First-principles data

compound, system, theory, remark, result
unsupported (101) nanosheet comprising 12 cationic layers of orthorhombic Pca21-HfO2, "polar axis: c, supercell: 1×2, negative-to-positive face transfer: 1 O²⁻ per 73 Å²", r2SCAN+rVV10, not checked against measurements, percentage change from bulk in the separation of cation layers 7 and 8 (labelled from the positively polarised face) -0.4 %; percentage change from bulk in the separation of cation layers 8 and 9 (labelled from the positively polarised face) 0.2 %; percentage change from bulk in the separation of cation layers 9 and 10 (labelled from the positively polarised face) -0.4 %; percentage change from bulk in the separation of cation layers 10 and 11 (labelled from the positively polarised face) 3.7 %; percentage change from bulk in the separation of cation layers 11 and 12 (labelled from the positively polarised face) -8.3 %
unsupported (011) nanosheet comprising 8 cationic layers of orthorhombic Pca21-Hf0.5Zr0.5O2, "polar along c, Hf and Zr ordered in alternate layers, after adsorption of 1 NH3 on each face of the 37 Å² cell", r2SCAN+rVV10, not checked against measurements; it may have no barrier to the lower form; only metastable, percentage change from bulk in the separation of cation layers 7 and 8 (labelled from the positively polarised face) -11.3 %